Computed values

r2SCAN ΔSCF on r2SCAN+rVV10 geometries gives a Cl atom (bonded to Hf of the surface) of reacted GeCl4 (split into Cl3Ge (on O) and Cl (on Hf)) on amorphous HfO₂ with 6.7 OH groups/nm² (surface concentration Γ = 0.84 nm⁻²) (remark: not checked against measurements; one small patch, and a learned potential made the glass; other products may be lower) a Cl 2p3/2 BE shift (reference: Cl attached to Ge in GeCl₄ vapor) of -3.76 eV, an initial-state contribution to the Cl 2p3/2 core-level shift relative to Cl bonded to Ge in gas-phase GeCl₄ of -2.66 eV and a final-state term of ΔBE(Cl 2p3/2) vs. gas-phase GeCl₄ (reference Cl bonded to Ge) of -1.10 eV.